{"compound": "rhombohedral PbMg2SnO6", "space_group": "R3, #146", "method": "HSE", "computed band gap [eV]": 3.24}
{"compound": "Sn2(PO4)(OH)", "space_group": "P1", "method": "r²SCAN+rVV10", "mass per unit volume [g/cm³]": 4.27, "formation energy ΔE_cp relative to the most competing phases [meV per atom]": 36, "cohesive energy [eV/atom]": 4.78}